Simulation summary

Crystal; Symmetry; Case; Method; Remark; Isotropic ¹⁹³Ir hyperfine coupling a [MHz]
InGaZnO4; P2/m; Ir_{Ga} center, Ga and Zn ordered in rows, charge +3, spin 1/2, about Cs symmetry, nucleus: Ir with 5 O at 1.79 to 2.04 Å, part of the defect and with the most spin; PBEsol on HSE06 geometries; "transition-metal guests' couplings missed their lab check; much of the isotropic part may be the PAW potential's error; the PAW potential made test molecules' isotropic parts too large; the orbital term is left out, and may be large; the isotropic part lacks core polarization"; -42.2
α-quartz SiO2; P3221; Ir_{Si} center, charge +2, spin 1/2, about C2 symmetry, nucleus: Ir with 4 O at 1.77 to 1.80 Å, part of the defect and with the most spin; HSE06 hybrid DFT; "transition-metal guests' couplings missed their lab check; much of the isotropic part may be the PAW potential's error; the PAW potential made test molecules' isotropic parts too large; the orbital term is left out, and may be large; the isotropic part lacks core polarization; in a test radical the isotropic part was over 25% off the all-electron value"; -98.5
diamond cubic Si; -; Ir_{Si} center, charge 0, spin 1/2, about C3v symmetry, nucleus: Ir with 4 Si at 2.31 to 2.34 Å, part of the defect and with the most spin; DD-PBE0 on HSE06 geometries; "transition-metal guests' couplings missed their lab check; much of the isotropic part may be the PAW potential's error; the PAW potential made test molecules' isotropic parts too large; the orbital term is left out, and may be large; the isotropic part lacks core polarization"; -9.36